Relaxed structures from a DFT study of Nb on Si's site in SiC (P63mc); 4H polytype, quasi-cubic (k) Si site

They can include metastable forms, forms that only their symmetry keeps from distorting, and reference structures, such as a clean host or a free molecule. Many lattices were held, and may come from another functional.

A supercell with the defect (36 C, 1 Nb and 35 Si atoms, charge -1, net moment 2 μB), relaxed in r2SCAN:
72
Lattice="9.228 0 0 4.614 7.9917 0 0 0 10.0714" pbc="T T T"
Si 3.1 0.012 0.007
Si 6.129 0.013 0.007
Si 1.56 2.677 0.007
Si 7.668 2.678 0.007
Si 3.075 5.301 0.007
Si 6.153 5.302 0.007
C 4.614 2.664 1.884
C 7.691 2.665 1.896
C 10.765 2.664 1.896
C 6.154 5.329 1.896
C 9.228 5.328 1.881
C 12.303 5.328 1.896
C 7.691 7.99 1.896
C 10.766 7.99 1.896
C 0 0 1.965
Si 3.075 1.775 2.516
Si 6.153 1.775 2.516
Si 9.228 1.753 2.522
Si 4.614 4.441 2.516
Si 7.691 4.441 2.516
Si 10.765 4.44 2.516
Si 6.133 7.115 2.522
Si 9.229 7.103 2.516
Si 12.324 7.115 2.522
C 3.077 1.776 4.412
C 6.152 1.776 4.412
C 9.228 1.782 4.432
C 4.614 4.439 4.412
C 7.695 4.443 4.403
C 10.762 4.442 4.403
C 6.157 7.101 4.432
C 9.228 7.098 4.403
C 12.299 7.101 4.432
Si 4.614 2.664 5.041
Si 7.693 2.671 5.03
Si 10.764 2.671 5.031
Si 6.159 5.326 5.031
Si 9.228 5.328 5.036
Si 12.296 5.326 5.03
Si 7.695 7.986 5.03
Si 10.761 7.986 5.031
Si 0 0 5.063
C 4.614 2.664 6.933
C 7.688 2.68 6.903
C 10.769 2.679 6.903
C 6.164 5.317 6.903
C 9.228 5.328 6.924
C 12.291 5.318 6.903
C 7.705 7.986 6.903
C 10.751 7.986 6.903
C 0 0 6.993
Si 1.588 0.916 7.546
Si 7.641 0.917 7.546
Si 4.614 6.158 7.546
Si 4.614 0.882 7.562
Si 9.228 3.546 7.551
Si 3.071 3.555 7.562
Si 6.157 3.555 7.562
Si 7.685 6.218 7.551
Si 10.771 6.219 7.551
C 1.747 1.008 9.371
C 7.482 1.009 9.371
C 9.228 3.546 9.448
C 4.614 5.974 9.371
C 7.685 6.219 9.448
C 10.772 6.219 9.448
C 4.614 0.88 9.451
C 3.069 3.556 9.451
C 6.159 3.556 9.451
Nb 0 0 9.82
Si 4.614 2.664 10.064
Si 9.228 5.328 10.065

A supercell with the defect (128 C, 1 Nb and 127 Si atoms, charge -1, net moment 2 μB), relaxed in r2SCAN:
256
Lattice="12.304 0 0 6.152 10.6556 0 0 0 20.1428" pbc="T T T"
Si 3.117 0.013 0.006
Si 9.187 0.012 0.005
Si 1.571 2.692 0.006
Si 10.729 2.691 0.004
Si 9.228 5.327 0.002
Si 12.303 5.324 0
Si 15.379 5.328 0.003
Si 4.605 7.949 0.005
Si 7.695 7.946 0.004
Si 10.763 7.992 0
Si 13.842 7.991 0
Si 12.304 10.654 0.003
C 3.082 -0.001 1.894
C 1.541 2.669 1.894
C 4.614 2.664 1.887
C 7.69 2.664 1.887
C 10.763 2.668 1.893
C 6.152 5.328 1.887
C 9.231 5.329 1.893
C 12.304 5.328 1.891
C 15.377 5.329 1.894
C 4.61 7.987 1.894
C 7.693 7.987 1.893
C 10.766 7.991 1.891
C 13.841 7.991 1.891
C 12.304 10.652 1.894
C 15.374 10.654 1.894
C 0 0 1.954
Si 3.074 1.775 2.517
Si 6.153 1.776 2.515
Si 9.231 1.774 2.516
Si 12.305 1.759 2.512
Si 4.614 4.441 2.515
Si 7.692 4.441 2.515
Si 10.767 4.438 2.522
Si 13.843 4.439 2.522
Si 6.152 7.108 2.516
Si 9.227 7.105 2.522
Si 12.304 7.104 2.518
Si 15.382 7.105 2.522
Si 7.676 9.777 2.512
Si 10.766 9.769 2.522
Si 13.844 9.768 2.522
Si 16.934 9.777 2.511
C 3.077 1.777 4.416
C 6.154 1.778 4.413
C 9.231 1.777 4.416
C 12.306 1.788 4.422
C 4.616 4.442 4.413
C 7.692 4.441 4.413
C 10.768 4.443 4.418
C 13.844 4.444 4.418
C 6.154 7.106 4.416
C 9.232 7.104 4.418
C 12.306 7.105 4.415
C 15.38 7.104 4.418
C 7.701 9.764 4.422
C 10.77 9.768 4.418
C 13.842 9.768 4.418
C 16.911 9.764 4.422
Si 0.001 0.001 5.024
Si 6.153 0 5.036
Si 4.614 2.664 5.034
Si 7.693 2.664 5.033
Si 10.77 2.665 5.036
Si 13.84 2.665 5.037
Si 3.077 5.329 5.036
Si 6.153 5.33 5.033
Si 9.229 5.329 5.035
Si 12.305 5.329 5.036
Si 7.693 7.995 5.036
Si 10.767 7.992 5.036
Si 13.843 7.992 5.036
Si 16.917 7.995 5.036
Si 9.228 10.654 5.037
Si 15.383 10.654 5.037
C 0 0 6.923
C 3.078 0.001 6.928
C 6.152 0.001 6.926
C 9.227 0.001 6.928
C 1.54 2.665 6.928
C 4.615 2.664 6.925
C 7.69 2.664 6.924
C 10.765 2.665 6.928
C 3.077 5.327 6.926
C 6.152 5.328 6.924
C 9.227 5.327 6.926
C 12.304 5.328 6.926
C 4.615 7.99 6.928
C 7.69 7.99 6.928
C 10.766 7.992 6.926
C 13.842 7.992 6.926
Si 1.536 0.887 7.553
Si 4.613 0.888 7.555
Si 7.69 0.888 7.555
Si 10.767 0.887 7.553
Si 3.076 3.551 7.555
Si 6.152 3.551 7.553
Si 9.227 3.551 7.555
Si 12.304 3.55 7.554
Si 4.614 6.215 7.555
Si 7.689 6.215 7.555
Si 10.765 6.215 7.553
Si 13.842 6.215 7.553
Si 6.151 8.88 7.553
Si 9.227 8.88 7.554
Si 12.303 8.88 7.553
Si 15.38 8.88 7.554
C 1.536 0.886 9.449
C 4.612 0.887 9.449
C 7.689 0.887 9.449
C 10.765 0.886 9.449
C 3.074 3.55 9.449
C 9.226 3.55 9.449
C 12.302 3.55 9.448
C 6.15 3.55 9.448
C 4.613 6.214 9.449
C 7.688 6.214 9.449
C 10.764 6.214 9.447
C 13.841 6.214 9.447
C 6.15 8.878 9.449
C 9.226 8.878 9.449
C 12.302 8.879 9.447
C 15.378 8.878 9.449
Si -0.001 -0.001 10.072
Si 3.074 -0.001 10.072
Si 6.151 0 10.07
Si 9.228 -0.001 10.072
Si 1.537 2.662 10.072
Si 4.614 2.663 10.072
Si 7.689 2.663 10.072
Si 10.766 2.662 10.072
Si 3.076 5.327 10.07
Si 6.151 5.327 10.072
Si 9.226 5.327 10.07
Si 12.303 5.327 10.069
Si 4.614 7.992 10.072
Si 7.689 7.992 10.072
Si 10.765 7.991 10.069
Si 13.841 7.991 10.069
C 0 0 11.959
C 3.075 -0.001 11.96
C 6.152 0.001 11.955
C 9.229 -0.001 11.96
C 1.537 2.663 11.96
C 4.615 2.664 11.958
C 7.69 2.664 11.958
C 10.767 2.663 11.96
C 3.077 5.327 11.955
C 6.152 5.327 11.958
C 9.227 5.327 11.955
C 12.304 5.329 11.954
C 4.614 7.993 11.96
C 7.69 7.993 11.96
C 10.767 7.991 11.954
C 13.841 7.991 11.954
Si 3.078 1.777 12.59
Si 6.153 1.776 12.591
Si 9.228 1.777 12.59
Si 12.305 1.773 12.596
Si 4.615 4.441 12.591
Si 7.691 4.44 12.591
Si 10.767 4.442 12.586
Si 13.842 4.442 12.586
Si 6.153 7.104 12.591
Si 9.231 7.104 12.586
Si 12.305 7.104 12.588
Si 15.379 7.104 12.586
Si 7.688 9.77 12.596
Si 10.768 9.767 12.586
Si 13.842 9.767 12.586
Si 16.922 9.77 12.596
C 3.079 1.778 14.479
C 6.154 1.777 14.483
C 9.229 1.778 14.48
C 12.306 1.773 14.492
C 4.616 4.442 14.483
C 7.692 4.442 14.483
C 10.769 4.445 14.474
C 13.843 4.446 14.473
C 6.154 7.105 14.48
C 9.234 7.104 14.474
C 12.306 7.105 14.48
C 15.378 7.105 14.473
C 7.689 9.772 14.492
C 10.771 9.766 14.473
C 13.841 9.766 14.473
C 16.924 9.772 14.492
Si 0.001 0.001 15.148
Si 4.615 2.664 15.111
Si 7.692 2.664 15.111
Si 10.766 2.672 15.102
Si 13.844 2.672 15.101
Si 6.153 5.33 15.111
Si 9.231 5.33 15.105
Si 12.305 5.329 15.107
Si 15.379 5.33 15.105
Si 7.697 7.988 15.102
Si 10.768 7.992 15.107
Si 13.842 7.992 15.107
Si 16.913 7.988 15.102
Si 9.236 10.654 15.101
Si 12.305 10.653 15.105
Si 15.375 10.654 15.102
C 4.614 2.664 16.997
C 7.691 2.664 16.997
C 10.764 2.682 16.973
C 13.846 2.682 16.972
C 6.152 5.329 16.997
C 9.231 5.329 16.988
C 12.304 5.328 16.993
C 15.378 5.33 16.987
C 7.705 7.981 16.973
C 10.766 7.992 16.993
C 13.842 7.991 16.992
C 16.904 7.98 16.973
C 9.246 10.65 16.972
C 15.363 10.649 16.973
C 12.305 10.652 16.987
C 0 0 17.069
Si 1.591 0.918 17.62
Si 4.62 0.883 17.628
Si 7.684 0.883 17.628
Si 10.711 0.918 17.622
Si 12.304 3.546 17.624
Si 3.075 3.559 17.628
Si 6.152 3.551 17.63
Si 9.228 3.558 17.629
Si 4.607 6.212 17.629
Si 7.696 6.212 17.629
Si 10.766 6.215 17.625
Si 13.841 6.215 17.625
Si 6.151 8.816 17.622
Si 9.223 8.882 17.624
Si 12.303 8.878 17.625
Si 15.383 8.881 17.624
C 1.76 1.016 19.445
C 10.54 1.015 19.446
C 6.15 8.619 19.446
C 4.649 0.885 19.518
C 7.653 0.885 19.518
C 12.302 3.545 19.519
C 3.091 3.583 19.518
C 6.151 3.551 19.519
C 9.211 3.583 19.519
C 4.593 6.184 19.519
C 7.708 6.185 19.519
C 10.765 6.215 19.52
C 13.838 6.214 19.52
C 9.222 8.88 19.519
C 12.302 8.876 19.52
C 15.38 8.879 19.519
Nb 0.002 0.001 19.881
Si 4.615 2.664 20.138
Si 7.688 2.664 20.138
Si 6.152 5.326 20.138

A supercell with the defect (36 C, 1 Nb and 35 Si atoms, charge -1, net moment 2 μB), relaxed in HSE06 with r2SCAN's correction to the forces for the k-mesh:
72
Lattice="9.2062 0 0 4.6031 7.9728 0 0 0 10.0483" pbc="T T T"
Si 3.09 0.01 0.009
Si 6.113 0.01 0.008
Si 1.553 2.669 0.009
Si 7.647 2.669 0.009
Si 3.065 5.287 0.009
Si 6.136 5.288 0.009
C 4.603 2.657 1.881
C 7.673 2.658 1.893
C 10.739 2.658 1.893
C 6.139 5.316 1.893
C 9.207 5.314 1.877
C 12.274 5.315 1.893
C 7.673 7.97 1.893
C 10.741 7.97 1.893
C 0 0 1.952
Si 9.209 1.75 2.515
Si 3.071 1.773 2.511
Si 6.141 1.773 2.511
Si 4.606 4.432 2.511
Si 7.676 4.432 2.511
Si 10.742 4.431 2.511
Si 6.12 7.101 2.515
Si 9.21 7.087 2.511
Si 12.299 7.101 2.515
C 3.076 1.778 4.402
C 6.143 1.778 4.402
C 9.213 1.782 4.422
C 4.61 4.434 4.402
C 7.684 4.438 4.393
C 10.742 4.438 4.393
C 6.148 7.09 4.422
C 9.213 7.087 4.393
C 12.277 7.09 4.422
Si 4.607 2.661 5.03
Si 7.678 2.668 5.018
Si 10.742 2.668 5.018
Si 6.148 5.317 5.018
Si 9.21 5.318 5.025
Si 12.271 5.317 5.018
Si 7.681 7.97 5.018
Si 10.739 7.971 5.018
Si 0.004 0.003 5.052
C 4.604 2.657 6.918
C 7.671 2.674 6.887
C 10.744 2.674 6.887
C 6.151 5.304 6.887
C 9.208 5.315 6.909
C 12.263 5.305 6.886
C 7.688 7.966 6.887
C 10.727 7.967 6.887
C 0.001 0 6.981
Si 1.585 0.913 7.528
Si 4.602 0.878 7.547
Si 7.619 0.914 7.528
Si 3.062 3.544 7.547
Si 6.141 3.544 7.547
Si 9.205 3.536 7.536
Si 4.601 6.139 7.527
Si 7.666 6.201 7.535
Si 10.744 6.202 7.536
C 1.737 1 9.35
C 7.459 1.001 9.349
C 4.597 5.955 9.349
C 4.598 0.872 9.431
C 3.055 3.542 9.431
C 6.139 3.543 9.432
C 9.2 3.532 9.427
C 7.661 6.199 9.427
C 10.74 6.199 9.427
Nb 4.601 7.97 9.782
Si 4.6 2.655 10.041
Si 9.204 5.313 10.042

A supercell with the defect (36 C, 1 Nb and 35 Si atoms, charge -1, net moment 2 μB), relaxed in PBEsol with r2SCAN's correction to the forces for the k-mesh:
72
Lattice="9.2371 0 0 4.6185 7.9995 0 0 0 10.0796" pbc="T T T"
Si 3.1 0.004 0.014
Si 6.132 0.002 0.014
Si 1.554 2.681 0.014
Si 7.676 2.678 0.014
Si 3.068 5.307 0.015
Si 6.157 5.307 0.014
C 0.002 0 1.924
C 4.619 2.666 1.886
C 7.699 2.668 1.9
C 10.776 2.668 1.901
C 6.16 5.333 1.901
C 9.237 5.332 1.885
C 12.314 5.332 1.901
C 7.701 7.998 1.901
C 10.777 7.997 1.901
Si 3.082 1.78 2.519
Si 6.162 1.779 2.519
Si 9.241 1.756 2.515
Si 4.621 4.446 2.519
Si 7.702 4.447 2.522
Si 10.778 4.447 2.522
Si 6.141 7.124 2.516
Si 9.241 7.11 2.523
Si 12.342 7.125 2.514
C 3.088 1.785 4.416
C 6.165 1.785 4.416
C 9.246 1.786 4.43
C 4.626 4.45 4.416
C 7.71 4.453 4.409
C 10.778 4.454 4.409
C 6.168 7.116 4.43
C 9.245 7.111 4.409
C 12.323 7.117 4.43
Si 4.623 2.671 5.047
Si 7.706 2.677 5.033
Si 10.779 2.677 5.034
Si 6.169 5.336 5.033
Si 9.241 5.337 5.045
Si 12.313 5.337 5.033
Si 7.707 7.999 5.034
Si 10.777 7.999 5.033
Si 0.005 0.004 5.067
C 4.621 2.667 6.941
C 7.698 2.682 6.91
C 10.782 2.682 6.91
C 6.171 5.324 6.91
C 9.238 5.333 6.933
C 12.304 5.324 6.909
C 7.714 7.993 6.91
C 10.763 7.994 6.91
C 0.001 0.001 7.001
Si 7.648 0.914 7.549
Si 4.616 6.164 7.549
Si 1.587 0.914 7.55
Si 4.618 0.881 7.569
Si 9.236 3.547 7.56
Si 3.074 3.556 7.569
Si 6.162 3.556 7.57
Si 7.69 6.222 7.56
Si 10.779 6.222 7.559
C 1.736 1.001 9.386
C 7.491 0.994 9.384
C 4.608 5.983 9.383
C 4.613 0.873 9.46
C 9.23 3.543 9.457
C 3.065 3.555 9.46
C 6.159 3.553 9.46
C 7.685 6.218 9.457
C 10.771 6.217 9.457
Nb 4.619 7.995 9.796
Si 4.614 2.664 10.073
Si 9.232 5.329 10.075
